Within RPBE, fcc Cu Σ3(112)[1-10] symmetrical tilt grain boundary with Si solute (areal solute density 1/0.63 nm⁻²) (remark: only its sign in r2SCAN was checked against measurements) is found to have a Rice-Wang change in work of separation per solute atom, solute at its most stable site on either fracture surface (negative if embrittling) of -0.10 eV.

fcc Ir Σ3(111)[1-10] symmetrical tilt grain boundary with Cl solute (areal solute density 1/0.77 nm⁻²) was studied in r²SCAN (remark: only its sign was checked against measurements), where its Rice-Wang change in work of separation per solute atom, solute left in its as-cleaved position (negative if embrittling) equals -4.69 eV and its solute-induced change in work of separation, without solute migration to a more stable surface site equals -0.98 J m-2.